Within HSE06 ΔSCF, an O atom (bonded to 2 Si at 1.61 to 1.64 Å with an angle of 161°; 3.1 Å from the defect's centre; 0.7 Å into the amorphous SiO2 from the interface) at a Si dangling bond (backed by three Si, a centre of the Pb family) (charge 0; spin moment 1 μB; 0.8 Å into the Si from the interface) in a stack of (110) silicon with a nitrided SiO2 dielectric (remark: atoms' shifts narrowly missed their lab check; one small model of the interface; the mean of any spin-split line) is found to have an O 1s core-electron binding energy shift (ΔCEBE), zeroed at the interior average of the amorphous SiO2 film without the defect of -0.87 eV.
An added O atom (bonded to 2 Ti at 1.86 to 2.08 Å and 1 Zr at 1.99 Å; 1.7 Å into the amorphous ZrO2 from the electrode's outer plane) at interstitial O (1.7 Å into the amorphous ZrO2 from the electrode's outer plane) in a stack of amorphous ZrO2 between TiN(001) electrodes with 5.2 more O per nm² was studied in LAK ΔSCF on r2SCAN geometries (remark: atoms' shifts narrowly missed their lab check; one small model of the interface; includes a wider rearrangement of the stack; atoms move off their sites; the shift's zero is unsure by a few tenths of an eV), where its ΔEB(O 1s) relative to the mean EB 3 to 5.5 Å from the metal in amorphous ZrO2 without the defect equals -0.40 eV.
Within LAK ΔSCF on r2SCAN geometries, an O atom (neighbours Zn at 1.89 Å (which has 5 O), Zn at 2.06 Å (5 O), In at 2.14 Å (5 O), In at 2.47 Å (5 O); 2.85 Å from the defect) at interstitial H (charge -1; as H on metal; nearest metals In at 1.8 Å, In at 1.9 Å, Ga at 2.8 Å, In at 3.4 Å and Ga at 3.5 Å) in amorphous In-Ga-Zn oxide (In:Ga:Zn = 2:1:1) (remark: not checked against measurements; a learned potential made the glass; usually not the lowest form at this charge; without the cell's charged background, about 0.2 eV higher per unit of positive charge) is found to have an O 1s core-level shift (CLS) from the mean O binding energy in the pristine film of -0.93 eV.
An O atom (neighbours Zn at 1.81 Å (which has 3 O), Zn at 1.98 Å (4 O), Zn at 2.01 Å (4 O); 3.54 Å from the defect) at interstitial H (charge -1; as H on metal; nearest metals Zn at 1.6 Å, Zn at 1.8 Å, Zn at 2.6 Å, Ga at 2.9 Å and Zn at 3.2 Å) in non-crystalline Ga-Zn oxide of metal composition Ga:Zn = 1:5 was studied in r2SCAN ΔSCF (remark: not checked against measurements; a learned potential made the glass; usually not the lowest form at this charge; without the cell's charged background, about 0.2 eV higher per unit of positive charge), where its O 1s core-level shift (CLS) from the mean O binding energy in the pristine film equals -0.32 eV.
An O atom (neighbours Zn at 1.85 Å (which has 3 O), Zn at 1.90 Å (4 O), Zn at 1.94 Å (4 O); 2.64 Å from the defect) at an O vacancy holding one H (charge +1; as H on metal; the missing O was bonded to 1 In, 1 Ga and 1 Zn; nearest metals Ga at 2.0 Å, Zn at 2.3 Å, In at 2.7 Å, Zn at 3.3 Å and Zn at 3.5 Å) in amorphous In-Ga-Zn-O (In:Ga:Zn = 1:3:6) was studied in r2SCAN ΔSCF (remark: not checked against measurements; a learned potential made the glass; includes a lasting rearrangement of the glass; without the cell's charged background, about 0.2 eV higher per unit of positive charge), where its O 1s core-level shift (CLS) from the mean O binding energy in the pristine film equals -0.09 eV.
An O atom (bonded to 2 Si at 1.64 to 1.65 Å with an angle of 152°; 1.5 Å from the defect's centre; 1.0 Å into the amorphous SiO2 from the interface) at a Ge vacancy (charge 0; 0.5 Å into the Si0.75Ge0.25 from the interface) in a stack of Si0.75Ge0.25(001)/SiO2 heterostructure with the Si0.75Ge0.25 epitaxially strained to Si was studied in r2SCAN ΔSCF on HSE06 geometries (remark: atoms' shifts narrowly missed their lab check; one small model of the interface; the alloy is an ordered stand-in; atoms move off their sites), where its O 1s CLS vs. the same atom with the defect absent equals 0.21 eV.
An O atom (bonded to 3 Hf at 2.02 to 2.38 Å and 1 Ta at 2.20 Å; 2.1 Å into the monoclinic HfO2(001) from the electrode's outer plane) in a stack of monoclinic HfO2(001) between TaC(001) electrodes was studied in r2SCAN ΔSCF (remark: atoms' shifts narrowly missed their lab check; one small model of the interface; the shift's zero is unsure by a few tenths of an eV), where its O 1s binding energy shift relative to the average in monoclinic HfO2(001) at 3 to 5.5 Å from the metal equals -0.17 eV.
A vacancy of O next to a vacancy of O in α-Al2O3 (R-3c) (charge -2, atom: O with 3 Al at 1.79 to 1.85 Å, 2.5 Å from the defect) was studied in PBEsol ΔSCF on r2SCAN geometries (remark: such values missed their lab check), where its O 1s XPS chemical shift relative to the defect-free host equals -1.45 eV.
An O atom (neighbours Ga at 1.87 Å (which has 5 O), Zn at 1.97 Å (3 O), Zn at 2.04 Å (4 O), In at 2.40 Å (6 O); 2.4 Å from the defect) at an O vacancy (charge 0; the missing O was bonded to 1 Ga and 3 Zn; nearest metals Zn at 1.5 Å, Zn at 1.6 Å, Zn at 1.6 Å, Ga at 2.7 Å and In at 3.5 Å) in amorphous In-Ga-Zn-O (In:Ga:Zn = 1:2:1) was studied in LAK ΔSCF on r2SCAN geometries (remark: not checked against measurements; a learned potential made the glass), where its O 1s core-level shift (CLS) from the mean O binding energy in the pristine film equals -0.57 eV.
An O atom (bonded to 1 Si at 1.61 Å, 1 Zr at 2.07 Å and 1 Hf at 2.46 Å; 0.5 Å from the defect's centre; 0.1 Å into the orthorhombic Hf0.5Zr0.5O2 from the interface) at an O vacancy (charge +2; 0.3 Å into the orthorhombic Hf0.5Zr0.5O2 from the interface) in a stack of o-Hf0.5Zr0.5O2(100) on a-SiO2 was studied in PBEsol ΔSCF on HSE06 geometries (remark: atoms' shifts narrowly missed their lab check; one small model of the interface; the alloy is an ordered stand-in; includes a wider rearrangement of the stack; atoms move off their sites; the defect has rebonded away from its first site; not converged with the cell's size), where its core-level O 1s binding-energy shift (relative to the mean line inside the orthorhombic Hf0.5Zr0.5O2 without the defect) equals 1.52 eV and its initial-state part of the O 1s shift (relative to the mean line inside the orthorhombic Hf0.5Zr0.5O2 without the defect) equals 0.83 eV.
Within r2SCAN ΔSCF on HSE06 geometries, an O atom (bonded to 2 Al at 1.75 to 1.77 Å and 1 Ga at 2.17 Å; 4.9 Å from the defect's centre; 1.8 Å into the amorphous Al2O3 from the interface) at an O vacancy (charge 0; 2.8 Å into the amorphous In3GaZn2O8 from the interface) in a stack of amorphous Al2O3 film on amorphous In3GaZn2O8 (remark: atoms' shifts narrowly missed their lab check; one small model of the interface; includes a wider rearrangement of the stack) is found to have an O 1s CLS vs. the same atom with the defect absent of 1.06 eV.
Within r2SCAN ΔSCF, an O atom (neighbours Ga at 1.85 Å (which has 4 O), Zn at 1.96 Å (4 O), In at 2.18 Å (5 O), Ga at 2.34 Å (4 O); 2.41 Å from the defect) at an O vacancy holding one H (charge +1; as H on metal; the missing O was bonded to 1 In, 1 Ga and 2 Zn; nearest metals Ga at 1.9 Å, Zn at 2.0 Å, In at 2.3 Å, Zn at 2.6 Å and Ga at 3.5 Å) in InGaZnO4 in a low-density amorphous state at 5.53 g/cm³ (remark: not checked against measurements; a learned potential made the glass; without the cell's charged background, about 0.2 eV higher per unit of positive charge) is found to have an O 1s core-level shift (CLS) from the mean O binding energy in the pristine film of 0.08 eV.